First-principles data

r²SCAN+rVV10 run on hydroxylated α-cristobalite SiO2(101) (single silanols, 4.9 OH/nm²), reaction O-GeH3* + NH3 → O-GeH2(NH2)* + H2 (co-reactant's ligand exchange; following O-H* + Ge2H6 → O-GeH3* + GeH4; the grafted Ge is bonded to one O of the surface; GeH3 = germyl), cell area 1.63 nm² finished: d(Ge–N) of the new bond in the product = 1.85 Å, d(H–O) of the new bond in the product = 1.00 Å